First-principles data

Task: estimate the r²SCAN result for Au₂ZnSiS₄ (#121).
Answer: V/N 20.4 Å3/atom

Q: What does GGA-PBE give for Mn2PI (P-6m2) (remark: not the ground state)?
A: The lattice parameter a is 3.705 Å, the lattice parameter c is 6.740 Å, the theoretical density is 5.549 g/cc and the average nearest-neighbor distance is 2.614 Å.

Task: estimate the GGA-PBEsol result for CoAg (#187).
Answer: V/N 13.8 Å3/atom

Q: What does PW91 give for α-GeSe (Pnma) (remark: doubtful: it includes the strain energy of another functional's geometry)?
A: The relative energy (rocksalt phase = 0) is 9.07 meV/atom.

Task: estimate the revTPSS result for WMoSe6 (P4/mmm) (remark: doubtful: it includes the strain energy of another functional's geometry).
Answer: formation energy 0.24 eV per atom

Task: estimate the GFN1-xTB (tight binding) result for Mo₃ZrS₈ (#187) (remark: doubtful: it relaxed to a cell whose proportions differ from the given one's by over 8%).
Answer: wavenumber of the lowest-lying optical phonon at the Brillouin zone centre (negative if imaginary) 14.47 cm-1

Q: What does SevenNet-l3i5+D3(BJ) (machine-learned potential) give for AlLuO3 (P3m1)?
A: The V/N is 11.6 Å3/atom.

Q: What does r²SCAN give for Zr2Al3C4 (P63/mmc) (+1.5% shear strain between [0001] and [11-20])?
A: The theoretical band gap is 0.00 eV.

Q: What does TASK give for Al4S3Se3 (P2/m) (+1.5% uniaxial strain along [100])?
A: The directionally averaged hole effective mass (harmonic mean) is 0.592 m_0.

Task: estimate the LDA result for a sheet of SnPtS2Se2 (remark: doubtful: it includes the strain energy of another functional's geometry).
Answer: formation energy -0.41 eV per atom

Task: estimate the GW (G0W0 from LDA) result for rock-salt CsF (Fm-3m).
Answer: theoretical band gap 8.45 eV
Experiment gives CsF (Fm-3m) a band gap of 10.0 eV.

Task: estimate the GGA-PBEsol result for HfGe₂SiO₈ (#6) (constrained to the HfSn₂SiO₈ lattice).
Answer: average nearest-neighbor distance 1.945 Å and ⟨d⟩ from the Ge site to its 6 NNs 2.001 Å

Task: estimate the GGA-PBE result for ordered ScIn₀.₅Ga₀.₅Se₃ (#146) (+2% (0001) biaxial strain) (remark: doubtful: the gap is so narrow that the bands may be inverted).
Answer: effective mass of electrons 0.43 m_0

Task: estimate the r2SCAN+rVV10 result for Pt2S3Se (P3m1) (on the lattice of Sn2S3Se).
Answer: effective mass of electrons 0.57 m_0

Q: What does GGA-PBEsol give for InGa₅N₆ (#8) (ε_biax = +4.5% in the (001) plane, all other strains zero)?
A: The average nearest-neighbor distance is 2.007 Å, the minimum distance from N to its nearest neighbors is 1.977 Å and the distance from nitrogen to the furthest atom in its first coordination sphere is 2.186 Å.

Q: What does r²SCAN give for ordered InP₀.₃₇₅As₀.₆₂₅ (#6) (+2% (001) biaxial strain)?
A: The E_strained − E_unstrained is 8.423 meV/atom and the mean in-plane normal stress in the tension-positive convention is 2.398 GPa.

Task: estimate the PET-MAD-S 1.6 (machine-learned potential) result for Ag3In3BiSb (Pm).
Answer: wavenumber of the lowest-lying optical phonon at the Brillouin zone centre (negative if imaginary) 30.55 cm-1

Q: What does LAK give for Cd₃SeTe₂ (#44) (shear strain of +1.2% between the [010] and [100] directions)?
A: The theoretical lowest direct bandgap is 1.328 eV.

Task: estimate the GFN1-xTB (tight binding) result for zinc-blende SiGe (F-43m) (-1.2% biaxial strain in the (110) plane).
Answer: V/N 22.8 Å3/atom

Task: estimate the GGA-PBE result for GeSi₂ (#8) (remark: doubtful).
Answer: effective mass of electrons 0.29 m_0

Q: What does GGA-PBE give for cubic perovskite LAO (+2% (001) biaxial strain)?
A: The theoretical density is 6.251 g/cc, the average nearest-neighbor distance is 2.070 Å, the minimum distance from O to its nearest neighbors is 1.879 Å, the distance from oxygen to the furthest atom in its first coordination sphere is 1.944 Å and the (001) out-of-plane strain is -1.426 %.
When unstrained LaAlO3 (perovskite, R-3c) is measured, the density is 6.532 g/cm³ (from unit-cell volume).

Task: estimate the SevenNet-l3i5 (machine-learned potential) result for Cs2AgYCl6 (Fm-3m) (-2% biaxial strain in the (001) plane).
Answer: V/N 31.5 Å3/atom

Q: What does GGA-PBEsol give for PdNiGeSi (Pmn21) (-2% biaxial strain in the (001) plane)?
A: The lattice parameter a is 3.352 Å, the cell parameter along the b axis is 5.388 Å, the lattice parameter c is 6.060 Å, the theoretical density is 8.068 g/cc, the average nearest-neighbor distance is 2.357 Å and the minimum distance from Ni to its nearest neighbors is 2.396 Å.

Task: estimate the PET-MAD-S 1.6 (machine-learned potential) result for HfTi₅C₃N₃ (#8) (+2.4% (100) biaxial strain).
Answer: V/N 10.6 Å3/atom

Task: estimate the PBE+D3(BJ) result for Cd₃Zn₃Se₂Te₄ (#156) (+2% uniaxial strain parallel to [11̄00]).
Answer: theoretical lowest direct bandgap 0.164 eV

Task: estimate the GGA-PBE result for ordered GaAs₀.₄Sb₀.₆ (#160).
Answer: formation energy -0.21 eV per atom

Q: What does PBE0@PBE give for a sheet of ordered PbSe₀.₅Te₀.₅?
A: The E_vac − E_VBM is 4.93 eV.

Q: What does PBE+U give for K₂La₂Mn₃O₁₀ (#139)?
A: The lattice parameter a is 3.860 Å and the lattice parameter c is 29.36 Å.

Q: What does vdW-DF-cx give for CaZnTe₂ (#166)?
A: The effective mass of electrons is 0.24 m_0.

Q: What does PET-OMAD-S (machine-learned potential) give for MgHfSb₂ (#166)?
A: The V/N is 24.8 Å3/atom.

Task: estimate the HSE06@PBE result for Ca₃GeS (#74) (-4.5% uniaxial strain parallel to [010]).
Answer: theoretical lowest direct bandgap 1.103 eV

Q: What does GGA-PBEsol give for ordered Sc₀.₅In₀.₅N (#156) (at 5 GPa)?
A: The theoretical band gap is 1.55 eV.